{"compound": "CaAlGaTe4", "space_group": "Ama2", "method": "PET-OMat-S (machine-learned potential)", "compression modulus [GPa]": 24}
{"compound": "GaAlNP", "space_group": "R3m", "method": "MACE-MPA-0 (machine-learned potential)", "compression modulus [GPa]": 88}
{"compound": "LuInC3N6", "space_group": "R3", "method": "DFT (PBEsol)", "compression modulus [GPa]": 59}
{"compound": "SnCd2SSe2", "space_group": "P3m1, No. 156", "method": "DFT (PBEsol)", "compression modulus [GPa]": 68}
{"compound": "Bi2S2Se", "space_group": "Immm, No. 71", "method": "DFT (PBEsol)", "compression modulus [GPa]": 40}
{"compound": "Ba3CaTe4", "space_group": "Cmmm, No. 65", "method": "PET-MAD-S 1.6+D3(BJ) (machine-learned potential)", "compression modulus [GPa]": 34}
{"compound": "TiOsCoGa", "space_group": "F-43m, No. 216", "method": "SevenNet-0 (machine-learned potential)", "compression modulus [GPa]": 204}
{"compound": "Sc3AuIn2", "space_group": "P4/mmm, No. 123", "method": "DFT (PBEsol)", "compression modulus [GPa]": 82}